Computed values

Task: estimate the harmonic transition-state theory on r²SCAN+rVV10//rev-vdW-DF2 result for the elementary step CH₂C(O)CHC(CH₂)O* → CH₂C(O)CHC(CH)O* + H* on CO-covered Ru(0001) with 3.9 preadsorbed CO per nm² (1.02 nm² cell) (remark: the same calculation in rev-vdW-DF2 missed its lab check on clean surfaces' barriers).
Answer: lg(k_fwd/s⁻¹) at 200 °C 4.0, lg(k_fwd/s⁻¹) at 300 °C 5.7, lg(k_fwd/s⁻¹) at 400 °C 6.9 and 300 °C reverse rate constant per site at unit coverages, log10(k/s⁻¹) 7.2

Task: estimate the harmonic transition-state theory on optB88-vdW//rev-vdW-DF2 result for CH₂CHCH₂* -> CH₂CCH₂* + H* on IrSi(011) with Si termination, in the b < a < c setting (remark: the same calculation in rev-vdW-DF2 missed its lab check on barriers).
Answer: lg(k_fwd/s⁻¹) at 200 °C -0.8, lg(k_fwd/s⁻¹) at 300 °C 1.7, lg(k_fwd/s⁻¹) at 400 °C 3.5 and 300 °C reverse rate constant per site at unit coverages, log10(k/s⁻¹) 7.3

Task: estimate the harmonic transition-state theory on optB88-vdW//rev-vdW-DF2 result for the reaction AlH(dmap)* → AlH* + dmap* on Cu(111) (dmap: 1-dimethylamino-2-propoxide) (remark: the same calculation in rev-vdW-DF2 missed its lab check on barriers; the saddle has no imaginary mode on a rigid slab; DFT didn't follow the whole path).
Answer: lg(k_fwd/s⁻¹) at 200 °C -4.9, lg(k_fwd/s⁻¹) at 300 °C -1.8, lg(k_fwd/s⁻¹) at 400 °C 0.4 and 300 °C reverse rate constant per site at unit coverages, log10(k/s⁻¹) 9.9

Task: estimate the harmonic transition-state theory on rev-vdW-DF2 result for the splitting of surface-bound Mo(NH₂)Cl₅ into surface-bound Mo(NH)Cl₅ and one hydrogen adatom on the (001) face of beta-Mo₂N terminated by molybdenum and nitrogen (remark: this method missed its lab check on barriers).
Answer: lg(k_fwd/s⁻¹) at 200 °C 2.3, lg(k_fwd/s⁻¹) at 300 °C 4.3, lg(k_fwd/s⁻¹) at 400 °C 5.7 and 300 °C reverse rate constant per site at unit coverages, log10(k/s⁻¹) 3.2

Task: estimate the harmonic transition-state theory on RPBE//rev-vdW-DF2 result for the surface step Ir(CH₂CHCH₂)* + O* → Ir* + CH₂CH(CH₂)O* on the Ir(111) surface (remark: the saddle is only one stage's, and another may be higher; DFT didn't follow the whole path).
Answer: 200 °C forward rate constant per site at unit coverages, log10(k/s⁻¹) -10.3, 300 °C forward rate constant per site at unit coverages, log10(k/s⁻¹) -6.4, 400 °C forward rate constant per site at unit coverages, log10(k/s⁻¹) -3.6 and 300 °C reverse rate constant per site at unit coverages, log10(k/s⁻¹) 7.6

Task: estimate the harmonic transition-state theory on rev-vdW-DF2 result for the reaction Ti(Cp)* → Ti* + (Cp)* on Si-terminated C54-TiSi2(111) (remark: this method missed its lab check on barriers).
Answer: lg(k_fwd/s⁻¹) at 200 °C -11.3, lg(k_fwd/s⁻¹) at 300 °C -7.1 and lg(k_fwd/s⁻¹) at 400 °C -4.1

Task: estimate the harmonic transition-state theory on optB88-vdW//rev-vdW-DF2 result for Mo(OH)* + H* → Mo* + H₂O* on Mo₃Si (110), Si-terminated surface (remark: the same calculation in rev-vdW-DF2 missed its lab check on barriers; the saddle is only one stage's, and another may be higher; DFT didn't follow the whole path).
Answer: 200 °C forward rate constant per site at unit coverages, log10(k/s⁻¹) -5.3, 300 °C forward rate constant per site at unit coverages, log10(k/s⁻¹) -2.2, 400 °C forward rate constant per site at unit coverages, log10(k/s⁻¹) 0.0 and 300 °C reverse rate constant per site at unit coverages, log10(k/s⁻¹) 6.3

Task: estimate the harmonic transition-state theory on RPBE//rev-vdW-DF2 result for the reaction Rh(acac)(CO)2* + H* → Rh(CO)2* + Hacac* on Rh(111) (Hacac: acetylacetone (enol), acac: acetylacetonate) (remark: the saddle is only one stage's, and another may be higher; DFT didn't follow the whole path).
Answer: 200 °C forward rate constant per site at unit coverages, log10(k/s⁻¹) 0.0, 300 °C forward rate constant per site at unit coverages, log10(k/s⁻¹) 2.4, 400 °C forward rate constant per site at unit coverages, log10(k/s⁻¹) 4.0 and 300 °C reverse rate constant per site at unit coverages, log10(k/s⁻¹) 8.4